First-principles data

- near-interface V_O in a HfO2/SiO2/Si(001) heterostructure, 0.3 Å into the Si from interface 1, the upper (001) face of Si against SiO2, total charge 0, reaction: Si-Si + NH3 → Si-NH2 + H-Si: HSE06 + transition-state theory with a kT/h prefactor (remark: one path at one site in one model; the molecule starts bonded to another atom; not checked against measurements) log10 of the zero-point-corrected forward rate per second (at 125 °C) -33.7, log10 of the zero-point-corrected forward rate per second (at 400 °C) -14.4
- regular Si-N bond near the Si4O5N2/Si(001) interface, 0.9 Å into the Si from interface 1, total charge 0, reaction: Si-N + H2 → Si-H + H-N: HISS + transition-state theory with a kT/h prefactor (remark: one path at one site in one model; not checked against measurements) log10 of the zero-point-corrected forward rate per second (at 125 °C) -7.0, log10 of the zero-point-corrected forward rate per second (at 400 °C) 1.4, log10 of the zero-point-corrected reverse rate per second (at 125 °C) -17.5, log10 of the zero-point-corrected reverse rate per second (at 400 °C) -4.8
- near-interfacial V_O in an amorphous ZrO2/Al2O3 bilayer, both layers amorphous, 5.2 Å into the amorphous Al2O3 from interface 1, total charge 0, reaction: the O vacancy + H2 → 2 H on its cations: r2SCAN+rVV10 + transition-state theory with a kT/h prefactor (remark: one path at one site in one model; not checked against measurements) log10 of the zero-point-corrected forward rate per second (at 125 °C) 7.1, log10 of the zero-point-corrected forward rate per second (at 400 °C) 9.7, log10 of the zero-point-corrected reverse rate per second (at 125 °C) -12.0, log10 of the zero-point-corrected reverse rate per second (at 400 °C) -1.6
- Si•(Si₂Ge) dangling bond near the SiO2/Si0.5Ge0.5(001) interface with the Si0.5Ge0.5 held to the Si in-plane lattice, 0.8 Å into the Si0.5Ge0.5 from interface 2, total charge 0, reaction: Si• + NH3 → Si-NH2 + H: LC-ωPBE + transition-state theory with a kT/h prefactor (remark: one path at one site in one model; the bonds that change differ from those named; the released atom ends up bonded, not free; not checked against measurements) log10 of the zero-point-corrected forward rate per second (at 125 °C) -4.4, log10 of the zero-point-corrected forward rate per second (at 400 °C) 2.9, log10 of the zero-point-corrected reverse rate per second (at 125 °C) -0.1, log10 of the zero-point-corrected reverse rate per second (at 400 °C) 5.4
- regular Si-O bond near the interface of orthorhombic HfO2(100) on amorphous SiO2, 0.6 Å into the amorphous SiO2 from interface 1, total charge 0, reaction: Si-O + H2 → Si-H + H-O: HSE06 + transition-state theory with a kT/h prefactor (remark: one path at one site in one model; may include a change elsewhere in the stack; not checked against measurements) log10 of the zero-point-corrected forward rate per second (at 125 °C) -24.2, log10 of the zero-point-corrected forward rate per second (at 400 °C) -8.8, log10 of the zero-point-corrected reverse rate per second (at 125 °C) 6.2, log10 of the zero-point-corrected reverse rate per second (at 400 °C) 9.2
- regular Si-O bond near the interface of SiO2-covered polar 4H-SiC faces (model 3), 0.2 Å into the amorphous SiO2 from interface 1, the Si face, (0001), of 4H-SiC against SiO2, total charge 0, reaction: Si-O + NH3 → Si-NH2 + H-O: HISS + transition-state theory with a kT/h prefactor (remark: one path at one site in one model; the bonds that change differ from those named; not checked against measurements) log10 of the zero-point-corrected forward rate per second (at 125 °C) -14.9, log10 of the zero-point-corrected forward rate per second (at 400 °C) -3.3, log10 of the zero-point-corrected reverse rate per second (at 125 °C) -2.1, log10 of the zero-point-corrected reverse rate per second (at 400 °C) 4.3
- near-interface As dangling bond with two As-Ga back bonds in Al2O3/As-terminated GaAs(001), 0.7 Å into the GaAs from interface 1, the upper As-terminated (001) face of GaAs against Al2O3, total charge -1, reaction: As-H + H in a bond of the channel → bare As + H2: HSE06 + transition-state theory with a kT/h prefactor (remark: one path at one site in one model; the bonds that change differ from those named; the H2 is bound to the site; an end point may not be fully relaxed; more than one step, with one saddle converged; not checked against measurements) log10 of the zero-point-corrected forward rate per second (at 125 °C) -6.6, log10 of the zero-point-corrected forward rate per second (at 400 °C) 1.6
- an O vacancy near the interface of amorphous La2O3 on amorphous SiO2, 5.9 Å into the amorphous SiO2 from interface 1, total charge 0, reaction: Si-Si + HF → Si-F + H-Si: r2SCAN+rVV10 + transition-state theory with a kT/h prefactor (remark: one path at one site in one model; an end point may not be fully relaxed; not checked against measurements) log10 of the zero-point-corrected forward rate per second (at 125 °C) 2.7, log10 of the zero-point-corrected forward rate per second (at 400 °C) 7.1, log10 of the zero-point-corrected reverse rate per second (at 125 °C) -21.1, log10 of the zero-point-corrected reverse rate per second (at 400 °C) -7.0
- ordinary Al–O bond near the interface between the SiO2 film and the polar surfaces of Al0.25Ga0.75N, 0.1 Å into the amorphous SiO2 from interface 1, the metal face, (0001), of Al0.25Ga0.75N against SiO2, total charge 0, reaction: Al-O + H2 → Al-H + H-O: r2SCAN+rVV10 + transition-state theory with a kT/h prefactor (remark: one path at one site in one model; the reactants have a lower arrangement; not checked against measurements) log10 of the zero-point-corrected forward rate per second (at 125 °C) 5.7, log10 of the zero-point-corrected forward rate per second (at 400 °C) 8.9
- Si DB with Si_2O backbonding near the HfO2/Si(001) interface, 0.6 Å into the Si from interface 2, the lower (001) face of Si against HfO2, total charge 0, reaction: Si-H + H2O → Si-OH + H2: HISS + transition-state theory with a kT/h prefactor (remark: one path at one site in one model; more than one step, with one saddle converged; not checked against measurements) log10 of the zero-point-corrected forward rate per second (at 125 °C) -9.6, log10 of the zero-point-corrected forward rate per second (at 400 °C) -0.2, log10 of the zero-point-corrected reverse rate per second (at 125 °C) -21.2, log10 of the zero-point-corrected reverse rate per second (at 400 °C) -7.0
- Si dangling bond bonded to two Si atoms and one Ge atom near the interface of a HfO2/SiO2 gate stack on strained Si0.5Ge0.5(001), Si0.5Ge0.5 at the in-plane lattice constant of Si, 0.6 Å into the Si0.5Ge0.5 from interface 4, the lower (001) face of Si0.5Ge0.5 against SiO2, total charge +1, reaction: Si-H + H on an anion → bare Si + H2: r2SCAN + transition-state theory with a kT/h prefactor (remark: one path at one site in one model; the reactants have a lower arrangement; the same calculation in HSE06 missed its lab check) log10 of the zero-point-corrected forward rate per second (at 125 °C) 0.9, log10 of the zero-point-corrected forward rate per second (at 400 °C) 6.0
- intact Si–O bond close to the SiO2/GaN(1-100) interface, 1.3 Å into the amorphous SiO2 from interface 1, total charge 0, reaction: Si-O + HF → Si-F + H-O: r2SCAN+rVV10 + transition-state theory with a kT/h prefactor (remark: one path at one site in one model; not checked against measurements) log10 of the zero-point-corrected forward rate per second (at 125 °C) -7.3, log10 of the zero-point-corrected forward rate per second (at 400 °C) 1.2, log10 of the zero-point-corrected reverse rate per second (at 125 °C) 4.1, log10 of the zero-point-corrected reverse rate per second (at 400 °C) 7.9